Simulation summary

When MoxW1−xSe2 (x = 0.75)/PtTeS bilayer is calculated with r²SCAN+rVV10 with HSE06 band edges (remark: this method failed a lab check: barrier for holes), the valence band offset of PtTeS with respect to Mo0.75W0.25Se2 is -0.815 eV.